Crystal	Symmetry	System	Functional	Remark	Result
Ta3W2Mo	#6	neutral W-site vacancy (VW) (8-fold site), 36 atoms/cell	optB88-vdW	-	D(E) averaged from about 0.4 eV below to about 0.4 eV above EF 0.819 states/eV per atom
Zr3Nb2CN4	#8	Hf on the Nb site (HfNb) (next to 3 C and 3 N), substituted fraction x = 1/6	PBEsol	-	D(E) averaged from about 0.4 eV below to about 0.4 eV above EF 0.344 states/eV per atom
TiRh2Sn	I4/mmm	neutral Rh vacancy, 32-atom cell	r2SCAN	doubtful: the average over energy may be far from the value at the Fermi level itself, and can even change the other way	D(E) averaged from about 0.4 eV below to about 0.4 eV above EF 0.431 states/eV per atom
Y3Fe2Ge7	#10	Si on the Ge site (SiGe) (site 4 of 4), substituted fraction x = 1/14	HSE06	-	D(E) averaged from about 0.4 eV below to about 0.4 eV above EF 0.422 states/eV per atom
HfPd2Ag	#123	-	r²SCAN+SOC	-	D(E) averaged from about 0.4 eV below to about 0.4 eV above EF 0.332 states/eV per atom
Ga2AlN2As	#6	neutral Al on the Ga site (AlGa) (site 3 of 4), 24 atoms/cell	r²SCAN+D4	-	D(E) averaged from about 0.4 eV below to about 0.4 eV above EF 0.065 states/eV per atom
Zr10IrSb5	C2	neutral Sb vacancy (next to 2 Ir and 8 Zr), 32-atom cell	r2SCAN	-	D(E) averaged from about 0.4 eV below to about 0.4 eV above EF 0.809 states/eV per atom
ordered ZnGa1.5Al1.5	#12	-	HSE06	-	D(E) averaged from about 0.4 eV below to about 0.4 eV above EF 0.294 states/eV per atom
LaAu3In4	#123	neutral In self-interstitial (In_i), 32 atoms/cell	optPBE-vdW	-	D(E) averaged from about 0.4 eV below to about 0.4 eV above EF 0.379 states/eV per atom
Sc4CuAu3Ga4	#6	-	TM	-	D(E) averaged from about 0.4 eV below to about 0.4 eV above EF 0.539 states/eV per atom
YbZn11	I41/amd	-	OFR2	-	D(E) averaged from about 0.4 eV below to about 0.4 eV above EF 0.189 states/eV per atom
UFe6Ge6	#191	Si on the Ge site (SiGe) (site 3 of 3), x_Si = 16.7%	PBEsol	doubtful	D(E) averaged from about 0.4 eV below to about 0.4 eV above EF 1.256 states/eV per atom; spin polarization near the Fermi level -10.88 %; net magnetic moment of the simulation cell (spin only) 9.033 μB